r2SCAN meta-GGA predicts that a vacancy of Al next to a vacancy of N in wurtzite AlN (space group P63mc) (in its lowest form at each charge) (remark: not checked against measurements) has a relaxation volume in charge state -2 with the Fermi level at the valence band maximum of 1.4 Å³, a relaxation volume ΔV_rel of the -2 charge state, Fermi energy at the conduction band edge of -12.1 Å³, a rate of change of the formation energy with equibiaxial tensile strain in (001), charge -2, Fermi level at the top of the valence band of -284 meV/%, a dE_f/dε for uniaxial stress ∥ [100] (ε > 0 in tension, q = -2, EF = E_VBM, min. over orientations) of -111 meV/% and an upper limit over orientations of the formation energy vs. tensile strain slope, uniaxial stress along [100], charge -2, Fermi energy at the valence band edge of -82 meV/%.